Computed values

r²SCAN+U gives hexagonal Zr$_2$TiO$_3$ [P$\bar{6}$2m] an energy above the lowest-energy combination of other phases of 72 meV per atom. r²SCAN+D4 gives PtAg2H2 [Cmcm] an energy above the lowest-energy combination of other phases of 43 meV per atom and a DOS(E$_F$) of 0.15 per eV per atom. r2SCAN meta-GGA gives tetragonal Pd$_2$Cu$_{11}$Zn$_7$ [P4/mmm] an energy above the lowest-energy combination of other phases of 16 meV per atom and a DOS(E$_F$) of 0.26 per eV per atom. r²SCAN+rVV10 gives triclinic Ca$_9$Sn$_3$Si$_4$O$_{16}$I$_8$ [P1] an energy above the lowest-energy combination of other phases of 27 meV per atom. r²SCAN+U gives orthorhombic Ti$_2$O$_3$ [Pbcn] an energy above the lowest-energy combination of other phases of 22 meV per atom. r2SCAN meta-GGA predicts that trigonal Sr$_3$Ca$_2$Pt$_4$Zn$_2$P$_6$ [P$\bar{3}$m1] has an energy above the lowest-energy combination of other phases of 20 meV per atom. r²SCAN+U predicts that monoclinic Bi$_3$Co$_2$NbO$_9$ [P2$_1$/c] has an energy above the lowest-energy combination of other phases of 34 meV per atom. r2SCAN meta-GGA predicts that rhombohedral GaAl$_4$As$_5$ [R3m] has an energy above the lowest-energy combination of other phases of 3 meV per atom. r2SCAN meta-GGA gives Ga3Al3O8 [Cm] an energy above the lowest-energy combination of other phases of 50 meV per atom. r²SCAN+rVV10 predicts that trigonal Be$_6$Al$_4$Si$_8$C$_{11}$N$_4$ [P3m1] has an energy above the lowest-energy combination of other phases of 39 meV per atom. r²SCAN+U+rVV10 gives monoclinic CuBeF$_4$ [P2$_1$/c] an energy above the lowest-energy combination of other phases of 30 meV per atom. r2SCAN meta-GGA gives tetragonal ScMnCo$_4$Al$_2$ [P4/mmm] an energy above the lowest-energy combination of other phases of 29 meV per atom and a DOS(E$_F$) of 0.16 per eV per atom. r2SCAN meta-GGA predicts that rhombohedral YMo(BO$_3$)$_2$ [R$\bar{3}$] has an energy above the lowest-energy combination of other phases of 52 meV per atom. r²SCAN+U predicts that orthorhombic FeSbO$_4$ [Cmmm] has an energy above the lowest-energy combination of other phases of -75 meV per atom. r²SCAN+rVV10 predicts that monoclinic Cd$_2$In$_6$Sn$_2$AsP$_9$ [C2] has an energy above the lowest-energy combination of other phases of 6 meV per atom. r2SCAN meta-GGA gives monoclinic YSc$_2$Zr$_2$N$_5$ [C2/m] an energy above the lowest-energy combination of other phases of 37 meV per atom and a DOS(E$_F$) of 0.20 per eV per atom.